Calculated properties

Ir2PdZn3 (space group P4/mmm, tetragonal) by r2SCAN meta-GGA => average volume per atom 13.6 Å^3/atom